First-principles data

compound, symmetry, functional, remark, bulk modulus B [GPa]
Y2GaSb4, "P-4m2, tetragonal", PET-OMAD-S (machine-learned potential), -, 58
Ag2HgSiSTe3, "Cm, monoclinic", PET-OMAD-S (machine-learned potential), -, 30
Rb2BaSnI6, R3, HSE06, -, 13
HfTa3Rh4, "Cm, monoclinic", PBEsol, -, 223
Sr2HfSe4, "I4/mmm, tetragonal", PBEsol, -, 55
Sn2SiGeSe6, "P2_1, monoclinic", rVV10, -, 25
Sc2S3, "C2/c, monoclinic", PBEsol, -, 65
InGa3N2As2, R3m, PET-MAD-S 1.6 (machine-learned potential), -, 88
MgGa2S4, P-42m, PET-OMat-S (machine-learned potential), -, 45
Ba2SSe, R-3m, PBEsol, -, 43
CuPt4, I4/m, MACE-MPA-0 (machine-learned potential), -, 227
ordered ZnSe0.5Te0.5, "P3m1, trigonal", Stillinger-Weber (force field), -, 72
PtAlO2, R-3m, SevenNet-0 (machine-learned potential), -, 195
Hf3Pt3Ge2C, "I-4m2, tetragonal", PBEsol, -, 166
ScZrMn4, "F-43m, cubic", SevenNet-l3i5 (machine-learned potential), -, 172
BaMgAg2Al, "I-4m2, tetragonal", HSE06, -, 41
Ti4Fe, I4/m, HSE06, -, 144
HfTiNiW3, "R3m, rhombohedral", HSE06, -, 219
PdCuGa2, P4/mmm, PBEsol, -, 139
CoPt2Ni, "P2/m, monoclinic", PBEsol, -, 254
Y2SSe2, "C2/m, monoclinic", PBEsol, -, 47
Zr2AgAl, "P4/mmm, tetragonal", PBEsol, -, 114
Zn2Hg2SSe3, "P3m1, trigonal", MACE-MPA-0 (machine-learned potential), -, 49
V3Cr, "Immm, orthorhombic", PBEsol, -, 216
MgZr3N, "Pmmm, orthorhombic", PET-OMAD-S (machine-learned potential), -, 94
Fr2KAsH2F4, "I4/mmm, tetragonal", HSE06, -, 26
MgCd3S2Se2, R3m, PET-OMat-S (machine-learned potential), -, 49
Rh2Sb, "Fm-3m, cubic", PBEsol, -, 182
MnCo2In3, "Cmmm, orthorhombic", PBEsol, -, 111
LiTiPdTl, "F-43m, cubic", PET-OMAD-S (machine-learned potential), -, 110
Nb5W, "C2/m, monoclinic", PBEsol, -, 200
Ti4NiAg, "Cmmm, orthorhombic", EAM (force field), doubtful: it relaxed to a cell whose proportions differ from the given one's by over 8%, 107